LDA run on (001) Mo5 Nb6 Rh1 surface (Immm), 20.3 Å thick film finished: calculated band gap = 0.00 eV
HISS+SOC run on (110) rubidium silanide surface (P21/m), 14.0 Å thick film finished: calculated band gap = 3.33 eV